Calculated properties

[r2SCAN meta-GGA] intermetallic CsPd2Sn [Pmmn]: formation energy = -0.40 eV per atom